Computed values

r2SCAN on HSE06 geometries gives the As$_{\mathrm{Si}}$–N$_{\mathrm{i}}$ center in diamond cubic silicon (charge +1, spin 1/2, about C1 symmetry, nucleus: Si with 4 Si at 2.36 to 2.45 Å, 5.67 Å from the atom with the most spin) (remark: this charge is never the stable one; the isotropic part lacks core polarization) an isotropic ²⁹Si hyperfine parameter A$_{iso}$ of -92.0 MHz and an anisotropic ²⁹Si hyperfine constant b (A∥ = a + 2b) of -7.13 MHz.

r2SCAN ΔSCF gives a Zn atom (neighbours O at 1.91, 1.96 and 2.00 Å; H at 1.64 Å; nearest metal Zn at 2.56 Å; 1.64 Å from the defect) at interstitial H (charge -1; as H on metal; nearest metals Zn at 1.6 Å, Zn at 1.8 Å, Ga at 2.8 Å, Ga at 3.0 Å and In at 3.1 Å) in melt-quenched amorphous InGaZnO$_{4}$ (quench rate 3 K/ps) (remark: not checked against measurements; a learned potential made the glass; usually not the lowest form at this charge; without the cell's charged background, about 0.2 eV higher per unit of positive charge) a core-electron binding energy shift ΔCEBE of Zn 2p from the Zn mean in the defect-free film of 0.09 eV.

harmonic transition-state theory on r2SCAN+rVV10//rev-vdW-DF2 predicts that the reaction AlH(iPr-amd)* → Al(iPr-amd)* + H* on Al-terminated θ-CuAl2(001) (iPr-amd: N,N'-diisopropylacetamidinate) (remark: the same calculation in rev-vdW-DF2 missed its lab check on barriers) has a log10(k$_{f}$/s⁻¹) at 200 °C of 8.5, a log10(k$_{f}$/s⁻¹) at 300 °C of 9.7, a log10(k$_{f}$/s⁻¹) at 400 °C of 10.6 and a log10 k$_{b}$ (s⁻¹ per site, unit coverages) at 300 °C of 11.1.

rev-vdW-DF2//r2SCAN+rVV10 predicts that the reaction O(surface) + 1/2 S2(g) → S(surface) + 1/2 O2(g) on initially bare anatase TiO2(101), after replacing 5.2 O per nm² by S (1.16 nm² cell) (remark: not checked against measurements) has a coverage-averaged reaction energy, 0 → this coverage of 1.89 eV.

r2SCAN ΔSCF predicts that the Br$_{\mathrm{O}}$ defect in α-aluminum oxide (charge +1, atom: Al with 5 O at 1.75 to 2.10 Å and 1 Br at 2.31 Å, 2.3 Å from the defect) (remark: such values missed their lab check, which had only other elements) has an Al 2p core-electron binding energy shift (ΔCEBE) relative to the pristine lattice of 0.59 eV, an initial-state contribution to the Al 2p core-level shift relative to the perfect crystal of 0.73 eV and a final-state contribution to the Al 2p core-level shift relative to the perfect crystal of -0.14 eV.

RPBE//rev-vdW-DF2 gives CH$_{3}$CHCHCH$_{2}$* dissociation to CH$_{2}$CHCHCH$_{2}$* + H* at the (110) surface of molybdenum an energy barrier for the surface reaction from the adsorbed initial state of 0.34 eV.

HSE06-D3//r2SCAN+rVV10 gives SiHMe3 adsorbed on bare β-Ga2O3(010) (coverage 0.73 per nm², intact) (remark: not checked against measurements; the surface is metastable, as it has a lower form; at best metastable, as a reacted form is lower in r2SCAN+rVV10) an energy of adsorption, negative when adsorption is favorable of -1.19 eV.

PBE0-D3(BJ) on r2SCAN+rVV10 geometries predicts that one Ne atom in non-crystalline SiCN hydrogenated to 21 at.% H (cell formula Si$_{46}$N$_{32}$C$_{26}$H$_{28}$) (bottleneck in one cell, ring of 8 Si + 4 C + 4 N, center 1.64 Å from the closest atom of the pristine glass, closest contact d(Ne–H) = 1.97 Å) (remark: not checked against measurements; the glass is a bond-switching model; the top is approximate, as no saddle converged) has a gas permeation barrier, taken as the maximum insertion energy along the easiest path through the glass with respect to the free gas of 0.77 eV and a diffusion activation energy E$_{D}$ (maximum along the most favourable pathway through the glass, measured from the most stable site) of 0.87 eV.

transition-state theory on ωB97M-V//r2SCAN+rVV10 predicts that tetrakis(dimethylamido)hafnium adsorbed on a full inhibitor layer of bis(dimethylamino)dimethylsilane (bound by SiMe2(NMe2)2 + H* → SiC4H12N* + C2H7N; 2.0 per nm²) on β-Si$_{3}$N$_{4}$(0001) with 6.0 × 10¹⁴ cm⁻² OH and 6.0 × 10¹⁴ cm⁻² NH (lateral cell area 1.50 nm², under 10 Pa of gas) (remark: not checked against measurements; the slab has a lower form; with estimated vibrations) has a log10 of the equilibrium fractional coverage of the molecular (non-dissociated) precursor state at 250 °C, ignoring its reactions of -9.9.

r2SCAN predicts that an O atom (bonded to 3 In at 2.09 to 2.13 Å) in a-InGaZnO (In:Ga:Zn = 3:2:1) (pristine, quenched model 1) (remark: such values missed their lab check; a learned potential made the glass) has a NQCC C_Q for ¹⁷O of 4.64 MHz and a quadrupolar asymmetry of 0.14.

r2SCAN-D4//ωB97X-D3(BJ) predicts that the pre-reaction complex of the gas-phase protolysis NbI$_{5}$ + HCOOH → Nb(HCOO)I$_{4}$ + HI (spin multiplicity 1) (remark: not checked against measurements) has a ΔH_298 with respect to the isolated reactants of -61.0 kJ/mol.

harmonic transition-state theory on rev-vdW-DF2 predicts that CHOH* dissociation to HCO* + H* at the (211) surface of iridium (remark: this method missed its lab check on barriers) has a log10(k$_{f}$/s⁻¹) at 200 °C of 7.7, a log10(k$_{f}$/s⁻¹) at 300 °C of 8.7, a log10(k$_{f}$/s⁻¹) at 400 °C of 9.4 and a log10 k$_{b}$ (s⁻¹ per site, unit coverages) at 300 °C of 2.7.

r2SCAN+rVV10 gives one He atom in Si$_{40}$C$_{44}$H$_{60}$ model of a-SiC:H at 42 at% H (energetically preferred site in one glass model, centered 2.42 Å from the nearest atom of the unperturbed network, closest approach He–H at 2.44 Å, guest at rest) (remark: the glass is a bond-switching model) an ω$_{harm}$ of the guest (highest mode, fixed host) of 200 cm⁻¹, an ω$_{harm}$ of the guest (2nd highest mode, fixed host) of 130 cm⁻¹ and a 3rd highest harmonic vibrational wavenumber of the guest in the rigid glass of 100 cm⁻¹.

RPBE molecular dynamics gives one impact of a neutral 5 eV O atom on adsorbate-free monoclinic HfO$_{2}$($\bar{1}$11) (incident along the normal, aimed at a point 0.1 Å from the highest Hf atom, on a line that passes 1.69 Å from O at the top and 0.10 Å from Hf 0.9 Å below the top, slab at 0 K) (remark: not checked against measurements; one trajectory, not a mean) a substrate broken-bond count (final state) of 0.00.

DLPNO-CCSD(T)/CBS//B3LYP-D4 plus ωB97M-V/SMD solvation predicts that H$_{3}$O⁺-mediated hydrolytic cleavage of the Si–Si bond in the silicon model cluster SiH(SiH$_{3}$)(OH)-SiH$_{3}$ in aqueous acid (3 additional explicit water molecules, 1 M etchant, associative mechanism) (remark: this method missed its lab check; probably too high, as the hydronium must stay beside the bond) has a Gibbs free energy barrier at 25 °C (largest rise from the reactants or any preceding minimum) of 167.3 kJ/mol and a base-10 logarithm of the per-bond Eyring rate in s⁻¹ at 25 °C and an etchant concentration of 1 mol L⁻¹ of -16.5.

r2SCAN+rVV10 predicts that one niobium atom on an unsupported 1H-MoS$_{2}$ monolayer with a pair of sulfur vacancies stacked directly above one another in the two faces (where the atom settles on the sheet) (remark: this method missed its lab check) has a perpendicular distance from the mid-plane of the sheet of 1.78 Å.